Simulation summary

[transition-state theory on HSE06-D3(BJ)//r2SCAN+rVV10] a-SiO₂ with a surface OH coverage of 4.1 per nm², HfI4 adsorbed on a full inhibitor layer of trimethoxy(propyl)silane (bound by Si(nPr)(OMe)3 + H* → SiC5H13O2* + CH4O; 2.8 per nm²), less one molecule per cell,, supercell area 1.45 nm², p_gas = 10 Pa (remark: not checked against measurements; one patch of a glass that a learned potential made; the slab has a lower form; with estimated vibrations): log10 of the equilibrium fractional coverage by the intact molecule at 250 °C, ignoring reactions = 0.0
[binary-encounter-Bethe (BEB) theory on Hartree-Fock orbitals with an ωB97M-V threshold] gaseous ZnEt2(NMe3), name: diethyl(trimethylamine)zinc (remark: not checked against measurements): peak total electron-impact ionisation cross-section = 24.8 Å², position of the maximum in the electron ionisation cross-section = 76 eV
[scalar-relativistic r2SCAN] single gas-phase pair of neutral Cu and Pb atoms, stationary Pb atom bombarded by Cu at the stated lab energy, classical treatment, repulsive wall only, lowest state found (remark: not checked against measurements): Sn at 131 eV = 221 eV Å², Sn at 392 eV = 433 eV Å², Sn at 1307 eV = 810 eV Å², Sn at 3920 eV = 1350 eV Å²
[rev-vdW-DF2] one Cu atom on defect-free freestanding single-layer 1H-NbS₂ (remark: the same calculation in r2SCAN+rVV10 missed its lab check): E_ads at the most favorable site, referenced to the isolated atom, positive for binding = 3.30 eV, penetration transition-state energy vs. free atom = -0.35 eV, energy at the most stable site relative to bulk Cu = 0.30 eV, energy relative to bulk Cu at the transition state for passing through = 3.25 eV